{"formula": "AgCuGa2Te2Se2", "sg": "#5", "case": "Mg replacing Ga (Mg_Ga), site 2b at 0 0.27 0.5", "xc": "HSE06", "(-1/0) defect level above the top of the valence band [eV]": 0.04, "(-1/0) defect level below the bottom of the conduction band [eV]": 1.15}
{"formula": "SrNi2Sn2", "sg": "#129", "case": "(101)-oriented surface, a half-occupied layer of Sr termination above NiSn", "xc": "r2SCAN", "vertical relaxation of surface strontium (negative towards the centre of the slab) [Å]": -0.18}
{"formula": "δ-germanium disulfide", "sg": "#142", "case": "(110)-oriented surface, S termination above Ge", "xc": "r²SCAN+rVV10", "vertical relaxation of surface sulfur (negative towards the centre of the slab) [Å]": -0.02}
{"formula": "Li3SbO4", "sg": "P2/c", "case": "Sb on Li's site, site 2e at 0 0.07 0.25", "xc": "r²SCAN with HSE06 band edges", "remark": "further charges may be stable", "(+2/+4) defect level above the top of the valence band [eV]": 2.38, "(+2/+4) defect level below the bottom of the conduction band [eV]": 2.76}
{"formula": "SrNi2Rh3", "sg": "P6/mmm", "case": "(10-11) surface, ending in half a plane of Rh over Ni", "xc": "r2SCAN", "WF [eV]": 4.01}
{"formula": "Na3BP2", "sg": "#14", "case": "Na monovacancy (V_Na), site 4e at 0.22 0.03 0.39", "xc": "r²SCAN with HSE06 band edges", "remark": "further charges may be stable", "ZPL of the conduction-band-to-defect transition (initial charge state 0) [eV]": 2.12, "Franck–Condon relaxation energy on electron trapping by the 0 charge state [eV]": 0.40, "mean energy of the phonons coupled to electron capture by a center of charge 0 [meV]": 33, "lower limit of the Huang-Rhys parameter for electron capture at q = 0": 12.1, "classical nonradiative multiphonon (NMP) barrier for electron capture in charge state 0 [eV]": 1.83, "emission peak energy for radiative electron capture in charge state 0 [eV]": 1.72}
{"formula": "AgVOF4", "sg": "#14", "case": "(001)-oriented surface, F termination above O, from the bulk band edges", "xc": "HSE06", "E_vac − E_VBM [eV]": 8.36}
{"formula": "InAl2P3", "sg": "#9", "case": "P monovacancy (V_P), site 4a at 0.14 0.09 0.39, in the growth that favours it most", "xc": "r²SCAN with HSE06 band edges", "formation energy at the VBM for charge state -3 [eV]": 9.44}